We ran ωB97M-V//PBE0-D3(BJ) on the gas-phase reaction Nb(NtBu)(NEt2)3 → Nb(NtBu)H(NEt2)2 + EtN=CHMe (remark: not checked against measurements; the saddle lies below the separated products) and found that its enthalpy of activation, ΔH‡, at T = 298 K for one step is 157.4 kJ mol⁻¹, its Gibbs free energy of activation at 298 K and 1 bar (one step) is 163 kJ mol⁻¹, its Gibbs free energy of activation at 500 K and 1 bar (one step) is 165 kJ mol⁻¹ and its Gibbs free energy of activation at 700 K and 1 bar (one step) is 167 kJ mol⁻¹.

We ran PBEsol (partly with r2SCAN force constants) + T-matrix and Boltzmann transport on interstitial Fe in 4H-SiC (space group P63mc) (4H polytype, charge +2, no free-carrier scattering, 1e20 defects/cm³, averaged over directions) (remark: the same calculation in r2SCAN missed its lab check on dopants that give free carriers; the defect's scattering is probably a little low) and found that its κ_lat at 300 K with defect-induced IFC changes alone (defect mass set to zero) is 320 W m-1 K-1.

We ran optB88-vdW//rev-vdW-DF2 on N,N'-dimethylacetamidinate (Me-amd) dissociation Al(Me-amd)I2* → AlI2* + Me-amd* on Al/Ni-terminated NiAl(110) (Me-amd: N,N'-dimethylacetamidinate) (remark: this method puts whole depositions too far uphill) and found that its ΔE of reaction with adsorbates at infinite separation is 0.34 eV.

We ran PBEsol + dilute-defect thermodynamics on Al5W (space group P6_322) (0.2 at.% excess Al) (remark: the same calculation in r2SCAN missed its lab check on diffusion in compounds; a lower path may exist) and found that its E_a = E_f + E_m for diffusion along [001] mediated by W antisite-vacancy pairs at 300 °C, effective value is 6.68 eV.

When the gas-phase reaction ZrCp2(OMe)2 → ZrCp2(OMe) + OMe is calculated with a collision-limit estimate on CCSD(T)//PBE0-D3(BJ) (remark: not checked against measurements), the log10 of an upper bound on the high-pressure rate constant in s⁻¹ at 200 °C is -24.7, the log10 of an upper bound on the high-pressure rate constant in s⁻¹ at 300 °C is -17.1 and the log10 of an upper bound on the high-pressure rate constant in s⁻¹ at 400 °C is -11.7.

We ran r2SCAN ΔSCF on r2SCAN+rVV10 geometries on a C atom (bonded to 3 H and N; one of 2 alike) of intact adsorbed SiH3(NMe2) on clean RuAl(110) slab (coverage 1.00 per nm²) (remark: its lab check passed, but had no case like this; at best metastable, as a reacted form is lower) and found that its C 1s core-level binding energy (CLBE, Fermi-level reference, aligned to one measured peak) is 285.80 eV.

We ran optB86b-vdW on an antiparallel bilayer of GaSe in AbbA BaaB stacking (sites lettered from the bottom, anions in capitals) (remark: not checked against measurements) and found that its interlayer shear mode frequency in the rigid-layer approximation is 12.7 cm-1 and its ω_LBM (rigid layers) is 25.7 cm-1.

We ran HSE06 ΔSCF on an O atom (bonded to 3 Al at 1.83 to 1.90 Å; 2.5 Å from the defect's centre; 1.3 Å into the amorphous Al2O3 from the interface at the N face (000-1) of Al0.25Ga0.75N) at an O vacancy (charge 0; 3.2 Å into the amorphous Al2O3 from the interface at the N face (000-1) of Al0.25Ga0.75N) in a stack of Al2O3 on Al0.25Ga0.75N(0001) (remark: atoms' shifts narrowly missed their lab check; one small model of the interface; the glass has partly ordered) and found that its O 1s XPS peak shift toward higher binding energy from the average position inside the amorphous Al2O3 before the defect is introduced is 0.25 eV.

When an interstitial iron atom in corundum-type Ga2O3 is calculated with r²SCAN (remark: this charge state isn't settled), the nearest-neighbour distance d_NN of Fe (neighbour: O), charge +5 is 1.79 angstrom and the nearest-neighbour distance d_NN of Fe (neighbour: O), charge +2 is 2.05 angstrom.

We ran r2SCAN+rVV10 on a free-standing (100) film of 2 cation layers cut from body-centred tetragonal (P42/mnm) AlN (indexed on a 5.3 × 5.3 × 3.1 Å cell, bare) (remark: not checked against measurements; the film left that phase as it relaxed, and what it became depends on the search) and found that its vertical distance from cation layer 1 to cation layer 2, counted from the surface and averaged over the upper and lower faces is 2.062 angstrom.

We ran rev-vdW-DF2 on W(cyclo[CCHCHCHCHCH])(C6H6)/W(110) and found that its shortest bond from adsorbate W to surface W is 2.48 angstrom, its shortest C–W bond length between adsorbate and surface is 2.16 angstrom, its longest W-C bond length in the adsorbate is 2.44 angstrom and its maximum C-C bond length within the adsorbate is 1.52 angstrom.

We ran r2SCAN+rVV10 on Hf0.5Zr0.5O2 in the tetragonal P42/nmc structure with Ca replacing 3.12% of the cations, charge-balanced by vacancies on 1.56% of the O sites (clamped to the polar phase's (111) plane at -3% biaxial strain, in its own lowest orientation, one quasi-random Zr16Hf15CaO63 cell) (remark: not checked against measurements; the tetragonal cell is distorted, and is tetragonal only on average) and found that its theoretical E_gap (counting any defect levels) is 3.99 eV.

We ran LAK on r2SCAN geometries on a Ga atom (bonded to 5 O; to 4 O without the defect; 3.35 Å from the defect) at an O vacancy (charge +2; the missing O was bonded to 1 In and 2 Ga; nearest metals Ga at 2.1 Å, In at 2.2 Å, Ga at 2.4 Å, Zn at 3.0 Å and Ga at 3.0 Å) in a-InGaZnO4 cooled at a rate of 270 × 10¹² K/s (remark: such values missed their lab check; a learned potential made the glass; includes a lasting rearrangement of the glass) and found that its NQCC C_Q for Ga-71 is 10.1 MHz.

We ran r²SCAN on titanium impurity at the CSL Σ9 (221)[1-10] symmetric tilt boundary in fcc rhodium (substituting on the most open Rh site, one solute atom per 0.87 nm²) (remark: this method missed its lab check) and found that its segregation energy relative to a substitutional site in bulk Rh (negative = favorable segregation) is 0.02 eV.

When ZnBr2(ads) → ZnBr(ads) + Br(ads) on the Mo(110) surface is calculated with rev-vdW-DF2 (remark: this method missed its lab check; no saddle, as the path falls straight to the products; a reactant or product has no intact minimum), the highest energy on the proposed pathway, relative to the vapor-phase reactant is -2.76 eV.

When HfBr3 (space group P6_3/mcm) is calculated with RPBE//rev-vdW-DF2 (remark: not checked against measurements; has imaginary modes; open d shells are described poorly without a U), the formation energy from the elements (from solid Hf and Br₂ gas) is -1.28 eV per atom.

When an antiparallel bilayer of PtSe2 on HfS2 in AbC BaC stacking (sites lettered from the bottom, anions in capitals, strained to a common lattice) is calculated with HSE06-D3(BJ) on r2SCAN+rVV10 geometries (remark: not checked against measurements; sensitive to the layer spacing, which this method didn't relax), the ΔE vs. AbC AcB stacking is 18.58 meV per unit cell.

We ran transition-state theory on HSE06-D3(BJ)//r2SCAN+rVV10 on MoO2Cl2 adsorbed on a full inhibitor layer of hexafluoroacetylacetone (enol) (bound by Hhfac + NH2* → C5HO2F6* + NH3; 1.7 per nm²), less one molecule per cell, on non-crystalline Si3N4 with 4.3 surface NH2 and 4.3 surface NH per square nanometer (1.16 nm² cell, gas at 10 Pa) (remark: not checked against measurements; one patch of a glass that a learned potential made; the slab has a lower form; with estimated vibrations) and found that its common logarithm of the fraction of sites occupied by the intact molecule at equilibrium at 400 °C, disregarding reactions is -3.9.

We ran rev-vdW-DF2 on dissociation of adsorbed SiH2Cl2 into SiHCl2* and H* on Si-terminated TaSi2(10-12) (remark: this method missed its lab check) and found that its intrinsic activation energy of the surface step, from the adsorbed reactant is 0.04 eV and its E_TS relative to the gas-phase reactant is -0.84 eV.

We ran r²SCAN on SiGe (F-43m) with B on 1.56% of the Ge sites (3.7×10²⁰ cm⁻³) (ordered alloy, periodic array of neutral dopants, at the undoped r2SCAN lattice, no spin-orbit coupling) (remark: not checked against measurements) and found that its hole–dopant scattering potential (rms matrix element × cell volume) for states 0.49 Å⁻¹ apart and 0.26 eV from the band edge is 13 eV Å³.

When the gas-phase electron-impact dissociative ionization e + P(SH)2 → P(SH)⁺ + SH + 2e is calculated with CCSD(T)//ωB97X-D3(BJ) (remark: not checked against measurements), the thermochemical threshold E_th(0 K) is 10.96 eV.

We ran HSE on an interstitial magnesium atom in wurtzite ZnO (remark: a further charge may be stable; a lower state may be missing; this method missed its lab check) and found that its most positive thermodynamically stable charge state is 2 e and its lower limit of the stable charge states is 0.00 e.

When interstitial Hf in monoclinic HfO2 (space group P21/c) (charge -1, spin 1/2, about C1 symmetry, nucleus: Hf with 7 O at 2.03 to 2.27 Å, 5.09 Å from the atom with the most spin) is calculated with r2SCAN on HSE06 geometries (remark: hardly checked against measurements for such a metal; the orbital term is left out, and may be large; the isotropic part lacks core polarization), the A_iso(¹⁷⁷Hf) is 9.64 MHz and the axial hyperfine constant b of hafnium-177 with A∥ = a + 2b is -0.32 MHz.

We ran optB88-vdW//rev-vdW-DF2 on CH2CHCH2 adsorbate on NiSi2(111), Si-terminated (remark: the same calculation in rev-vdW-DF2 missed its lab check) and found that its ΔE_f [CH4(g)/H2(g) reference] is 2.13 eV.

When CH4 adsorbed on bare rutile SnO2(110) (coverage 0.78 per nm², intact) is calculated with r2SCAN+rVV10, the Bader charge on the adsorbate (net, positive for electron loss) is 0.04 e and the adsorption-induced change in vacuum level, ΔE_vac is -0.30 eV.

We ran PBE0-D3(BJ)/SMD//B3LYP-D4 with no outer waters on the equilibrium in water between reactants [Au(NH3)(H2O)]⁺ + NH3 and products [Au(NH3)2]⁺ + H2O (remark: the same calculation in ωB97M-V/SMD missed its lab check; the method's mean absolute error on like measurements is 8.8 log units) and found that its log stability constant (log₁₀ K) at 25 °C is 13.7.

When loss of one F atom from adsorbed CF2CCHC(CF2)O to the surface, forming CFCCHC(CF2)O* and F*, on Al-terminated CuAl2(001) (θ phase) is calculated with harmonic transition-state theory on r2SCAN+rVV10//rev-vdW-DF2 (remark: the same calculation in rev-vdW-DF2 missed its lab check on barriers), the log10 of the rate constant of the forward reaction in s⁻¹ at 200 °C is 10.9, the log10 of the rate constant of the forward reaction in s⁻¹ at 300 °C is 11.1, the log10 of the rate constant of the forward reaction in s⁻¹ at 400 °C is 11.3 and the log10 of the reverse rate constant in s⁻¹ at 300 °C, per site at unit coverages is -7.8.

When the gas-phase dissociative ionization e⁻ + CH2NMe2 → NMe2⁺ + CH2 + 2 e⁻ (parent molecule: dimethylaminomethyl radical) is calculated with PBE0-D3(BJ)//ωB97X-D3(BJ) (remark: not checked against measurements; a ground state's spin is unsure; the ion is taken intact, though it has a lower isomer), the thermochemical threshold E_th(0 K) is 12.75 eV.

When an O atom (bonded to 2 Ga and 1 Zn; 3.45 Å from the defect) at interstitial H (charge -1; as H on metal; nearest metals In at 1.8 Å, Ga at 2.2 Å, Ga at 2.7 Å, Zn at 3.1 Å and In at 3.1 Å) in amorphous InGaZnO_x (In/Ga/Zn molar ratio 1/2/1) is calculated with r²SCAN (remark: such values missed their lab check; a learned potential made the glass; usually not the lowest form at this charge), the ¹⁷O C_Q is 5.32 MHz and the quadrupole asymmetry parameter η is 0.72.

We ran r2SCAN+rVV10 on a free-standing (-111) film of 5 cation layers cut from monoclinic (P21/c) Hf0.5Zr0.5O2 (Hf and Zr in alternate planes, with 4 × (O added as a peroxide) on each face per 44 Å² cell) (remark: not checked against measurements) and found that its ⟨d_M–O⟩ for μ_3-O at the higher-E_vac surface is 2.07 angstrom, its average net Bader charge of O with 3 cation neighbors at the face with the higher E_vac is -1.29 e, its ⟨d_M–O⟩ for μ_4-O at the higher-E_vac surface is 2.20 angstrom, its average net Bader charge of O with 4 cation neighbors at the face with the higher E_vac is -1.35 e, its mean bond length of peroxide O bound to 1 cation (at the face with the higher vacuum level) is 2.02 Å and its mean Bader charge of peroxide O bound to 1 cation (at the face with the higher vacuum level) is -0.48 e.

We ran r2SCAN-D4//ωB97X-D3(BJ) on the gas-phase dissociative ionization e⁻ + CH2=CHCN → C2H3⁺ + CN + 2 e⁻ (parent molecule: acrylonitrile) and found that its thermochemical threshold E_th(0 K) is 14.25 eV.

We ran PBE0-D3(BJ)//ωB97X-D3(BJ) on the gas-phase dissociation Rh(allyl)(CO)2 → Rh(CO)2 + allyl (remark: not checked against measurements) and found that its bond dissociation energy D_0 is 3.17 eV.